Simulation summary

Crystal	System	Functional	Remark	ΔE_seg for the most stable segregation site, bulk Mo substitutional reference (negative = attractive) [eV]
Au at the Σ13 (510)[001] symmetric tilt grain boundary in bcc Mo	one solute atom per 0.76 nm²	r²SCAN	this method missed its lab check	-1.32